1. reaction HCOOH* → CHOH* + O* on Ru(0001) precovered with 0.6 p-cymene per nm², 1.59 nm² cell, cymene: p-cymene: rev-vdW-DF2 (remark: this method missed its lab check on clean surfaces' barriers; an adsorbed state may be short-lived) reverse activation barrier from the separately adsorbed products 1.09 eV
2. the reaction NH3* → NH2* + H* on Ru/Si-terminated CsCl-type RuSi(110) precovered with 6.2 N per nm², 0.97 nm² cell: rev-vdW-DF2 (remark: this method missed its lab check on clean surfaces' barriers; the surface itself rearranges; an adsorbed state may be short-lived) reverse activation barrier from the separately adsorbed products 0.80 eV